First-principles data

When Pb2CaCl6 [#139] is calculated with DFT (PBEsol), the hole effective mass (harmonic mean over directions) is 2.275 m_0.
When RbBiF6 [#148] is calculated with DFT (LDA) (remark: doubtful), the hole effective mass (harmonic mean over directions) is 4.061 m_0.
We ran PBEsol+D3 on GaAl2P3 [P3m1] (-1.6% biaxial strain in the (0001) plane) and found that its theoretical minimum direct band gap is 2.409 eV.
We ran revPBE+D3(BJ) on GaPSe4 [#82] (ε_biax = -2.4% in the (001) plane) (remark: doubtful: it relaxed to a cell whose proportions differ from the given one's by over 8%) and found that its volume per atom is 23.8 Å3/atom.
We ran DFT (PBEsol) on ordered KCl0.5Br0.5 [#166] (biaxially strained by +1% in the (0001) plane, cell otherwise fixed) and found that its total energy per atom referenced to zero strain is 0.581 meV per atom and its average in-plane normal stress (+ tensile, − compressive) is 0.356 GPa.
When FeAg3 [#221] (cell parameters taken from AlAg3) is calculated with DFT (LDA), the N(E) within ~0.2 eV of EF is 1.897 states/eV per atom, the mean Fermi velocity ⟨vF⟩ is 1.793 10⁵ m/s, the spin polarization P close to the Fermi level is -81.60 % and the maximum local spin moment is 3.045 Bohr magnetons.
When Si3CSn2 [#156] is calculated with DFT (LDA), the volume per atom is 20.0 Å3/atom.
When Ba2SrTi3O9 [Amm2] (-1.2% biaxial strain in the (001) plane) is calculated with DFT (PBEsol), the total energy per atom referenced to zero strain is 4.288 meV per atom and the average in-plane normal stress (+ tensile, − compressive) is -4.550 GPa.